[RPBE//rev-vdW-DF2] reaction NH3* + O* → NH2* + OH* on Al-terminated Al3Ta(110) (remark: not checked against measurements): energy change of the surface reaction, each species adsorbed on its own = -0.31 eV
[RPBE//rev-vdW-DF2] reaction Mo(N(CH3)2)2* → Mo(CH3NCH2)(N(CH3)2)* + H* on Si-terminated tetragonal MoSi2(112) (remark: this method puts whole depositions too far uphill): energy change of the surface reaction, each species adsorbed on its own = 0.17 eV
[PBEsol] orthorhombic Ir2Si (Pnma, No. 62), crystal structure from r2SCAN, cell edges b, a, c in order of increasing length: G/A (ballistic) across (001) = 0.375 ×10¹⁵ S/m², G/A (ballistic) across (100) = 0.471 ×10¹⁵ S/m², G/A (ballistic) across (010) = 0.455 ×10¹⁵ S/m², G/A (ballistic) across (110) = 0.459 ×10¹⁵ S/m², G/A (ballistic) across (101) = 0.433 ×10¹⁵ S/m², G/A (ballistic) across (011) = 0.451 ×10¹⁵ S/m²
[r²SCAN+rVV10] bare Ru(0001) surface, reaction CH3O3S* → CH3* + O3S* at a full inhibitor layer of methanesulfonic acid (bound by MeSO3H → CH3SO3* + ½ H2; 5.7 per nm²), supercell area of 1.57 nm²: dTS(S–C) of the bond cleaved in the reaction = 2.39 angstrom, lower bound on the magnitude of the imaginary vibrational frequency at the transition state = 420 cm⁻¹, ΔZPE‡ = -0.18 eV
[r²SCAN+rVV10] otherwise hydrogen-covered silicon (110) face, band of the bend of SiH bonded to Ge (mixed with the bend of SiH bonded to three Si; one mode per cell) at the reacting site after the step SiH3* → SiH* + H2(g) (at two bonded surface atoms (Ge-SiH3 and Ge-H)), simulation cell of 1.3 nm² (remark: the product may have lower forms): contribution of the assigned motion to the band = 54 %
[r²SCAN on r²SCAN+rVV10 geometries] dried a-SiO2 slab with a free OH coverage of 1.4 nm⁻² and strained Si exposed at the surface, O atom (in C3H9HfO3; bonded to C and Hf, and to Si of the surface) of reacted Hf(OMe)4 (split into C3H9HfO3 (on O and Si) and CH3O (on Si)), at a coverage of 0.69/nm² (remark: one small patch, and a learned potential made the glass; the surface is metastable, as it has a lower form; other products may be lower): Bader effective charge of oxygen in the ground state = -1.38 e, O Bader charge (core-hole state, incl. hole charge) = -0.80 e, adsorbate's uptake of Bader electrons in response to core ionisation (overstates the charge transfer) = 0.20
[r²SCAN on HSE06 geometries] β-Si3N4 (P63/m), Sn on Si's site, charge -1, spin 1/2, about Cs symmetry, nucleus: N with 2 Si at 1.68 Å and 1 Sn at 2.03 Å, 2.03 Å from the atom with the most spin (remark: this charge is never the stable one; in a test radical the isotropic part was over 25% off the all-electron value): ¹⁴N isotropic hyperfine coupling constant = 58.1 MHz, ¹⁴N anisotropic hyperfine constant b (A∥ = a + 2b) = 8.76 MHz
[r2SCAN] regular Ga-O bond near the a-Al2O3/a-In3GaZn2O8 interface, 0.4 Å into the amorphous Al2O3 from interface 1, total charge 0, reaction: Ga-O + NH3 → Ga-NH2 + H-O (remark: one path at one site in one model; a doubtful saddle; no saddle lies above both ends; the products have a lower arrangement; not checked against measurements): reverse barrier = 0.00 eV
[LDA on r²SCAN geometries] hexagonal Zn (P63/mmc, No. 194), glide on (10-11) with slip vector 1/3[-12-10] (remark: not checked against measurements): γ_usf with in-plane atomic positions held fixed and relaxation along the plane normal = 599 mJ/m²
[ωB97X-D3(BJ)] addition MoO2I2(g) + HI(g) → MoO(OH)I3(g): q_Hirshfeld(Mo) in the first reactant = 0.75 e, second reactant's reacting H–I bond length = 1.61 angstrom, MBO of the reacting H–I bond in reactant 2 = 0.99
[r²SCAN-D4//PBE0-D3(BJ)] gas-phase reaction InCl2(NiPr2) → InHCl2 + iPrN=CMe2 (remark: not checked against measurements): ΔH‡_298K for a single step = 123.1 kJ/mol
[HSE06 on r²SCAN+rVV10 geometries] GaN (wurtzite), Li content 8.33% and Nb content 8.33% of cation sites, fully relaxed, one Ga40Li4Nb4N48 SQS, lowest unconstrained polarization switching pathway found for 48 f.u.: computed energy band gap (at the transition state) = 1.97 eV